DFT results

spinel trisilicon tetranitride by r2SCAN (remark: with a line 87% as strong at 848 cm⁻¹) => wavenumber of the most intense Raman band in the region above 50 cm⁻¹ 527 cm^-1
monoclinic Ba6Si2OS [#14] by r2SCAN+rVV10 => wavenumber of the most intense Raman band in the region above 50 cm⁻¹ 153 cm^-1, scattering efficiency S of the strongest band at Raman shifts above 50 cm⁻¹ 12770.3 10⁻⁹ per cm and steradian, total Raman scattering efficiency above 50 cm⁻¹ (excluding LO modes) 50188.2 10⁻⁹ per cm and steradian, area of the most intense Raman band as a percentage of the total spectral area 25 %, maximum phonon frequency ω_max at the Gamma point (no NAC) 267 cm^-1